{"formula": "TiMo3N3", "sg": "Pm-3m, No. 221", "xc": "r2SCAN", "magnetic moment per atom [μB per atom]": 0.00}
{"formula": "SrTc2O6", "sg": "P-31m, No. 162", "xc": "r2SCAN", "remark": "the magnetic order is undecided", "magnetic moment per atom [μB per atom]": 0.00}
{"formula": "CaZrAsN", "sg": "R-3m, No. 166", "xc": "r2SCAN", "magnetic moment per atom [μB per atom]": 0.00}
{"formula": "HfNiH", "sg": "P-1, No. 2", "xc": "r2SCAN", "magnetic moment per atom [μB per atom]": 0.00}
{"formula": "Sr2NiRhO6", "sg": "P21/c", "xc": "r2SCAN+U", "magnetic moment per atom [μB per atom]": 0.00}
{"formula": "Fe2Ir2H", "sg": "I4/mmm", "xc": "r2SCAN", "magnetic moment per atom [μB per atom]": 0.00}
{"formula": "TiFeRu4Ge2", "sg": "I41/amd, No. 141", "xc": "r2SCAN+rVV10", "magnetic moment per atom [μB per atom]": 0.51}
{"formula": "NaMnCrF6", "sg": "P42nm, No. 102", "xc": "r2SCAN+U", "magnetic moment per atom [μB per atom]": 0.89, "experiment": "NaMnCrF6 (phase not stated): saturation moment per atom 0.67 μB (4.2 K)"}
{"formula": "Pd6Au2B", "sg": "Fm-3m", "xc": "r2SCAN", "magnetic moment per atom [μB per atom]": 0.00}
{"formula": "Fe3Ir", "sg": "R-3m, No. 166", "xc": "r2SCAN", "magnetic moment per atom [μB per atom]": 2.38}
{"formula": "SrCuBSe3", "sg": "Cmcm, No. 63", "xc": "HSE06", "magnetic moment per atom [μB per atom]": 0.00}
{"formula": "KAg2NbS4", "sg": "Ama2", "xc": "HSEsol", "magnetic moment per atom [μB per atom]": 0.00}
{"formula": "WBO3", "sg": "R-3c", "xc": "r2SCAN", "magnetic moment per atom [μB per atom]": 0.00}
{"formula": "NaLu2F7", "sg": "C2, No. 5", "xc": "r2SCAN", "magnetic moment per atom [μB per atom]": 0.00}
{"formula": "Na2Fe(SO4)F2", "sg": "C2/c, No. 15", "xc": "r2SCAN", "magnetic moment per atom [μB per atom]": 0.00}
{"formula": "NaLiFeO3", "sg": "Fdd2, No. 43", "xc": "r2SCAN+U", "remark": "the magnetic order is undecided", "magnetic moment per atom [μB per atom]": 0.17}
{"formula": "TlAuTe3", "sg": "C2/c, No. 15", "xc": "r2SCAN+rVV10", "magnetic moment per atom [μB per atom]": 0.00}
{"formula": "NaAuSn", "sg": "Pnma", "xc": "PBE", "magnetic moment per atom [μB per atom]": 0.00}
{"formula": "CsCr5Te8", "sg": "C2/m, No. 12", "xc": "r2SCAN", "magnetic moment per atom [μB per atom]": 1.07}
{"formula": "BaYCo2O5", "sg": "P4/nmm, No. 129", "xc": "HSE06", "magnetic moment per atom [μB per atom]": 0.11}
{"formula": "TaVO4", "sg": "P21/c, No. 14", "xc": "r2SCAN+rVV10", "magnetic moment per atom [μB per atom]": 0.00}
{"formula": "LuZnF5", "sg": "P2/c", "xc": "PBE", "magnetic moment per atom [μB per atom]": 0.00}
{"formula": "europium(II) hydride (EuH2)", "sg": "Pnma, No. 62", "xc": "PBE", "magnetic moment per atom [μB per atom]": 2.33}
{"formula": "CsHg2Cl3", "sg": "P4/mmm, No. 123", "xc": "r2SCAN+rVV10", "magnetic moment per atom [μB per atom]": 0.00}
{"formula": "titanite-type CaAlTaO5", "xc": "HSE06", "magnetic moment per atom [μB per atom]": 0.00}
{"formula": "TlCu2S2", "sg": "I4/mmm, No. 139", "xc": "HSEsol", "magnetic moment per atom [μB per atom]": 0.00}
{"formula": "RbSnIO6", "sg": "P6322, No. 182", "xc": "r2SCAN", "magnetic moment per atom [μB per atom]": 0.00}
{"formula": "MgGeP2", "sg": "I-42d", "xc": "r2SCAN", "magnetic moment per atom [μB per atom]": 0.00}
{"formula": "Cs4Sn2I7Br5", "sg": "Pm", "xc": "r2SCAN+rVV10", "magnetic moment per atom [μB per atom]": 0.00}
{"formula": "Ba2PrNbO6", "sg": "P21/c, No. 14", "xc": "r2SCAN", "remark": "4f moments left out", "magnetic moment per atom [μB per atom]": 0.00}
{"formula": "Fe3Al2Si4", "sg": "Cmcm", "xc": "PBE", "magnetic moment per atom [μB per atom]": 0.00}
{"formula": "HgMn(SCN)4", "sg": "I-4, No. 82", "xc": "r2SCAN", "magnetic moment per atom [μB per atom]": 0.00}